HSE06 run on •Si≡O3 defect near the SiO₂/Si(001) interface, 3.1 Å into the amorphous SiO2 from interface 1, total charge 0, reaction: Si-F + H2O → Si-OH + HF (remark: one path at one site in one model; not checked against measurements) finished: forward barrier = 1.48 eV, reverse barrier = 1.09 eV, reaction energy (final less initial state) = 0.39 eV
HISS run on V_O near the SiO₂/Si₀.₅Ge₀.₅(001) interface, Si₀.₅Ge₀.₅ strained to Si, 0.9 Å into the Si0.5Ge0.5 from interface 1, total charge 0, reaction: among the atoms of Si-Si + NH3, a step that breaks N-H and forms Si-H (remark: one path at one site in one model; a more direct path may be much lower; not checked against measurements) finished: forward barrier = 0.40 eV, reverse barrier = 0.98 eV
r2SCAN run on Si dangling bond with back-bonds to two Si and one Ge near the interface between SiO₂ and Si₀.₇₅Ge₀.₂₅(110) pseudomorphic to Si, 0.8 Å into the Si0.75Ge0.25 from interface 2, total charge 0, reaction: Si-H → bare Si + H in a nearby bond (remark: one path at one site in one model; more than one step, with one saddle converged; the same calculation in HSE06 missed its lab check) finished: forward barrier = 2.61 eV
HSE06 run on O vacancy near the interface of SiO₂ on strain-relaxed Si₀.₂₅Ge₀.₇₅(001), 5.4 Å into the amorphous SiO2 from interface 1, total charge 0, reaction: Si-Si + H2 → Si-H + H-Si (remark: one path at one site in one model; not checked against measurements) finished: forward barrier = 2.18 eV, reverse barrier = 3.28 eV, reaction energy (final less initial state) = -1.10 eV
HSE06 run on O vacancy near the interface of a SiO₂ layer on the polar faces of Al₀.₂₅Ga₀.₇₅N, 1.1 Å into the amorphous SiO2 from interface 2, the N face, (000-1), of Al0.25Ga0.75N against SiO2, total charge +1, reaction: Si-H-Si → Si-Si + H on a nearby anion (remark: one path at one site in one model; not checked against measurements) finished: forward barrier = 2.73 eV, reverse barrier = 1.58 eV, reaction energy (final less initial state) = 1.15 eV
HSE06 run on O-vacancy defect near the Al-doped HfO₂/SiO₂/Si(001) interfaces, 0.8 Å into the amorphous SiO2 from interface 2, the first interface of SiO2 with HfO2, total charge 0, reaction: Si-Si + HF → Si-F + H-Si (remark: one path at one site in one model; may include a change elsewhere in the stack; not checked against measurements) finished: forward barrier = 0.83 eV, reverse barrier = 2.25 eV, reaction energy (final less initial state) = -1.42 eV
HSE06 run on dangling bond on an N atom bonded to three Ga, near the Al₂SiO₅–GaN(0001) interface, 1.1 Å into the GaN from interface 2, the N face, (000-1), of GaN against Al2SiO5, total charge +1, reaction: among the atoms of N-H + H on an anion, a step that breaks N-H and O-H and forms N-H and O-H (remark: one path at one site in one model; a more direct path may be much lower; more than one step, with one saddle converged; the reactants have a lower arrangement; not checked against measurements) finished: forward barrier = 1.79 eV
RPBE run on an As dangling bond (backed by two Ga and one In) near the interface of Al2O3 on In0.5Ga0.5As(110), 1.0 Å into the In0.5Ga0.5As from interface 1, the upper (110) face of In0.5Ga0.5As against Al2O3, total charge 0, reaction: among the atoms of As• + HCl, a step that breaks As-Ga, Al-O, Al-O, Al-O, Al-Cl and O-H and forms As-Cl, Ga-O, Al-O, Al-H, O-Al, Al-O and Al-H (remark: one path at one site in one model; a more direct path may be much lower; may include a change elsewhere in the stack; the reactants have a lower arrangement; not checked against measurements) finished: forward barrier = 1.76 eV
HISS run on In dangling bond (back-bonded to two P and one O) near the HfO₂/In-terminated InP(001) interface, 0.9 Å into the InP from interface 2, the lower cation-terminated (001) face of InP against HfO2, total charge +1, reaction: In-H → bare In + H in a nearby bond (remark: one path at one site in one model; an end point may not be fully relaxed; more than one step, with one saddle converged; the path dips below its start; not checked against measurements) finished: forward barrier = 0.17 eV
HSE06 run on Si dangling bond bonded to two Si atoms and one Ge atom near the interface of a HfO₂/SiO₂ gate stack on strained Si₀.₅Ge₀.₅(001), Si₀.₅Ge₀.₅ at the in-plane lattice constant of Si, 0.6 Å into the Si0.5Ge0.5 from interface 4, the lower (001) face of Si0.5Ge0.5 against SiO2, total charge +1, reaction: Si-H + H on an anion → bare Si + H2 (remark: one path at one site in one model; the reactants have a lower arrangement; this method missed its lab check) finished: forward barrier = 1.21 eV, reaction energy (final less initial state) = 0.86 eV
HISS run on a regular Si-O bond near the interface of Al2O3 on Si(001), 0.0 Å into the Si from interface 1, the upper (001) face of Si against Al2O3, total charge 0, reaction: Si-O + HF → Si-F + H-O (remark: one path at one site in one model; not checked against measurements) finished: forward barrier = 2.53 eV, reverse barrier = 1.09 eV, reaction energy (final less initial state) = 1.44 eV
r2SCAN run on regular Si-O bond in the near-interface region of SiO₂ on the (11̄00) surface of GaN, 1.3 Å into the amorphous SiO2 from interface 1, total charge 0, reaction: among the atoms of Si-O + a free H atom, a step that forms O-H (remark: one path at one site in one model; a more direct path may be much lower; not checked against measurements) finished: forward barrier = 0.92 eV
r2SCAN run on an N dangling bond (backed by two Si) near the interface of Si3N4 on Si(001), 3.0 Å into the amorphous Si3N4 from interface 1, total charge 0, reaction: N-H + H′2 → N-H′ + HH′ (remark: one path at one site in one model; not checked against measurements) finished: forward barrier = 2.01 eV
HSE06 run on dangling bond on a Ge atom back-bonded to three O atoms near the interface between nitrided GeO₂ and Ge(001), 5.1 Å into the amorphous GeO2 from interface 1, total charge 0, reaction: Ge• + H2O → Ge-OH + H (remark: one path at one site in one model; the released atom ends up bonded, not free; an end point may not be fully relaxed; more than one step, with one saddle converged; not checked against measurements) finished: forward barrier = 1.69 eV
r2SCAN run on regular Si–O bond, near-interface, SiO₂ on 4H-SiC polar faces, model #4, 1.4 Å into the amorphous SiO2 from interface 1, the Si face, (0001), of 4H-SiC against SiO2, total charge 0, reaction: Si-O + H2 → Si-H + H-O (remark: one path at one site in one model; not checked against measurements) finished: forward barrier = 2.32 eV, reverse barrier = 0.90 eV, reaction energy (final less initial state) = 1.42 eV
RPBE run on missing O atom near the interface of amorphous La₂O₃ with amorphous SiO₂, 5.9 Å into the amorphous SiO2 from interface 1, total charge 0, reaction: Si-Si + H2 → Si-H + H-Si (remark: one path at one site in one model; not checked against measurements) finished: forward barrier = 2.05 eV, reverse barrier = 2.50 eV, reaction energy (final less initial state) = -0.46 eV
HSE06 run on regular O atom near the interface of amorphous SiO2 on rutile SnO2(101), 1.9 Å into the amorphous SiO2 from interface 1, total charge +1, reaction: O-H → H on another O, sought towards the channel's middle (remark: one path at one site in one model; a route with other bond changes is lower; not checked against measurements) finished: forward barrier = 1.08 eV, reverse barrier = 0.33 eV
HISS run on a Si dangling bond (backed by two Si and one O) near the interface of HfO2 on Si(001), 0.6 Å into the Si from interface 2, the lower (001) face of Si against HfO2, total charge 0, reaction: among the atoms of Si• + HF, a step that breaks Hf-F and O-Hf and forms Si-F (remark: one path at one site in one model; a more direct path may be much lower; the reactants have a lower arrangement; not checked against measurements) finished: forward barrier = 0.55 eV
HSE06+D3(BJ) run on O vacancy near the interface of amorphous HfO₂ on monolayer WS₂, 1.6 Å into the amorphous HfO2 from interface 2, total charge +1, reaction: H in the O vacancy → the vacancy + H on a nearby anion (remark: one path at one site in one model; may include a change elsewhere in the stack; not checked against measurements) finished: forward barrier = 2.75 eV
r²SCAN+rVV10 run on an In dangling bond (backed by two P and one O) near the interface of Al2O3 on In-terminated InP(001), 0.4 Å into the InP from interface 2, the lower cation-terminated (001) face of InP against Al2O3, total charge 0, reaction: In-H + H2O → In-OH + H2 (remark: one path at one site in one model; an end point may not be fully relaxed; the path dips below its start; not checked against measurements) finished: forward barrier = 0.81 eV, reaction energy (final less initial state) = -0.43 eV
r2SCAN run on non-defective Hf-O bond near the HfO₂-on-InAs(001) interface (In-terminated), 3.2 Å into the amorphous HfO2 from interface 1, the upper cation-terminated (001) face of InAs against HfO2, total charge 0, reaction: among the atoms of Hf-O + H2, a step that breaks In-O, In-O, O-Hf, O-Hf, Hf-O and H-H and forms In-O, In-H, O-Hf, O-H, O-Hf, Hf-O and Hf-O (remark: one path at one site in one model; a more direct path may be much lower; not checked against measurements) finished: forward barrier = 0.80 eV, reverse barrier = 0.46 eV
r²SCAN+rVV10 run on missing O atom near the interface of amorphous ZrO₂ with amorphous Al₂O₃, 0.6 Å into the amorphous ZrO2 from interface 1, total charge 0, reaction: the O vacancy + H2 → 2 H on its cations (remark: one path at one site in one model; the H2 is bound to the site; an end point may not be fully relaxed; the start is hardly a minimum; the climb out of an intermediate well exceeds this barrier; more than one step, with one saddle converged; not checked against measurements) finished: forward barrier = 0.01 eV
RPBE run on N3≡Ga• dangling bond near the Si₃N₄/GaN polar-face interfaces, 0.6 Å into the GaN from interface 1, the Ga face, (0001), of GaN against Si3N4, total charge 0, reaction: Ga• + HF → Ga-F + H (remark: one path at one site in one model; the released atom ends up bonded, not free; an end point may not be fully relaxed; more than one step, with one saddle converged; not checked against measurements) finished: forward barrier = 0.00 eV
HSE06 run on regular O site near the amorphous Al₂O₃/ZnO(112̄0) interface, 5.3 Å into the amorphous Al2O3 from interface 2, total charge +1, reaction: among the atoms of O-H, a step that breaks O-Al, Al-O, Al-O, Al-O and O-H and forms O-H, Al-O, Al-O, Al-O, Al-O and Al-O (remark: one path at one site in one model; a more direct path may be much lower; HSE06 and r2SCAN have different tops; not checked against measurements) finished: forward barrier = 1.35 eV, reverse barrier = 0.12 eV
HISS run on a regular Si-O bond near the interface of SiO2 on Ge(001), 1.8 Å into the amorphous SiO2 from interface 1, total charge 0, reaction: Si-O + H2 → Si-H + H-O (remark: one path at one site in one model; may include a change elsewhere in the stack; not checked against measurements) finished: forward barrier = 2.52 eV, reverse barrier = 1.42 eV, reaction energy (final less initial state) = 1.10 eV
HSE06 run on unsaturated bond on a Ga atom bonded to three As atoms, close to the interface of HfO₂ on GaAs(110), 1.0 Å into the GaAs from interface 2, the lower (110) face of GaAs against HfO2, total charge 0, reaction: Ga• + H2O → Ga-OH + H (remark: one path at one site in one model; the dangling bond's spin starts on another atom; the released atom ends up bonded, not free; the reactants have a lower arrangement; not checked against measurements) finished: forward barrier = 0.51 eV, reaction energy (final less initial state) = -0.41 eV
HSE06 run on dangling bond on a germanium atom with two Ge and one O nearest neighbors, in the vicinity of the HfO₂/Ge(001) interface, 0.4 Å into the Ge from interface 2, the lower (001) face of Ge against HfO2, total charge -1, reaction: Ge-H + H in a bond of the channel → bare Ge + H2 (remark: one path at one site in one model; the bonds that change differ from those named; may include a change elsewhere in the stack; the reactants have a lower arrangement; not checked against measurements) finished: forward barrier = 0.78 eV
HISS run on missing N atom near the interface of amorphous Al₂O₃ with amorphous Si₃N₄, 0.3 Å into the amorphous Si3N4 from interface 1, total charge +1, reaction: among the atoms of the N vacancy + H2, a step that breaks Si-Si, Al-O, Al-O and H-H and forms Si-H, Si-H, Al-O and Al-H (remark: one path at one site in one model; a more direct path may be much lower; not checked against measurements) finished: forward barrier = 0.74 eV, reverse barrier = 1.41 eV
HSE06 run on regular arsenic-arsenic bond near the interface of Al₂O₃ with the arsenic-terminated (001) face of GaAs, 1.5 Å into the GaAs from interface 2, the lower As-terminated (001) face of GaAs against Al2O3, total charge 0, reaction: As-As + H2O → As-OH + H-As (remark: one path at one site in one model; the molecule starts bonded to another atom; may include a change elsewhere in the stack; not checked against measurements) finished: forward barrier = 2.77 eV, reaction energy (final less initial state) = 1.23 eV
r²SCAN+rVV10 run on O vacancy near the a-Al₂O₃/SnO(001) interface, 6.0 Å into the amorphous Al2O3 from interface 1, total charge +1, reaction: H in the O vacancy → the vacancy + H on a nearby anion (remark: one path at one site in one model; not checked against measurements) finished: forward barrier = 2.57 eV, reverse barrier = 0.20 eV, reaction energy (final less initial state) = 2.37 eV